Calculated properties

rhombohedral BiSbSe3 (R3m, no. 160), -1.5% uniaxial strain along [11-20]; PBE+D3(BJ); energy relative to the unstrained structure 1.265 meV per atom; applied uniaxial stress (σ > 0 for tension) -0.981 GPa
6H-SiC (P63mc), +2% biaxial strain in the (0001) plane; PET-OMat-S+D3(BJ) (machine-learned potential); energy relative to the unstrained structure 14.65 meV per atom; mean in-plane stress σ∥ (positive = tensile) 10.94 GPa
tetragonal K4OI2 (I4/mmm, no. 139), +2% biaxial strain in the (100) plane, other dimensions held; PET-OMat-S+D3(BJ) (machine-learned potential); energy relative to the unstrained structure 3.382 meV per atom; mean in-plane stress σ∥ (positive = tensile) 0.742 GPa
pyrite PdSe2, -1.6% uniaxial strain along [110]; PET-OMAD-S (machine-learned potential); energy relative to the unstrained structure 0.808 meV per atom; applied uniaxial stress (σ > 0 for tension) -0.891 GPa
CdI2, sheet, +1.5% biaxial strain in its plane; PBEsol; energy relative to the unstrained structure 2.534 meV per atom; average in-plane stress (tensile positive) 0.510 N/m
trigonal SnSi2C3 (P3m1, no. 156), -3% biaxial strain in the (0001) plane, other dimensions held; PET-OMAD-S (machine-learned potential); energy relative to the unstrained structure 31.69 meV per atom; mean in-plane stress σ∥ (positive = tensile) -14.41 GPa
rhombohedral InGa6Sb7 (R3m, no. 160), -1% uniaxial strain along [11-20]; r2SCAN; energy relative to the unstrained structure 0.788 meV per atom; applied uniaxial stress (σ > 0 for tension) -0.834 GPa
InGaAl2O6 (Cm), +3% biaxial strain in the (100) plane; SevenNet-l3i5 (machine-learned potential); energy relative to the unstrained structure 15.24 meV per atom; mean in-plane stress σ∥ (positive = tensile) 7.130 GPa
Ge2Si (Pmn21), -1.5% uniaxial strain along [001]; LDA (remark: doubtful); energy relative to the unstrained structure 1.659 meV per atom
orthorhombic ScPb2NbO6 (Amm2, no. 38), +2% biaxial strain in the (001) plane; LAK; energy relative to the unstrained structure 8.041 meV per atom; mean in-plane stress σ∥ (positive = tensile) 4.587 GPa
monoclinic WMoN2 (Cc, no. 9), -1% biaxial strain in the (001) plane; SevenNet-0 (machine-learned potential); energy relative to the unstrained structure 4.481 meV per atom; mean in-plane stress σ∥ (positive = tensile) -7.070 GPa
HfSnS2Se2 (P3m1), +1.5% biaxial strain in the (0001) plane; PET-OMat-S+D3(BJ) (machine-learned potential); energy relative to the unstrained structure 4.926 meV per atom; mean in-plane stress σ∥ (positive = tensile) 2.094 GPa
orthorhombic TaV2CN2 (Amm2, no. 38), -2.4% biaxial strain in the (001) plane, other dimensions held; PET-OMAD-S (machine-learned potential); energy relative to the unstrained structure 27.31 meV per atom; mean in-plane stress σ∥ (positive = tensile) -21.18 GPa
tetragonal SnS2 (I4/m, no. 87), -0.75% uniaxial strain along [001]; LDA; energy relative to the unstrained structure 0.397 meV per atom; applied uniaxial stress (σ > 0 for tension) -0.644 GPa
orthorhombic CoWP (Pnma, no. 62), +3% uniaxial strain along [010]; PET-OMat-S (machine-learned potential); energy relative to the unstrained structure 7.041 meV per atom; applied uniaxial stress (σ > 0 for tension) 6.506 GPa
Ti5CN4 (I4/m), +1.6% biaxial strain in the (001) plane; CHGNet 0.3.0 (machine-learned potential); energy relative to the unstrained structure 5.948 meV per atom; mean in-plane stress σ∥ (positive = tensile) 5.922 GPa